First-principles data

When Ni6PtPd3 (No. 6) (Pm-ordered, unlike-pair fraction 18%) is calculated with HSE, the theoretical band gap is 0.00 eV.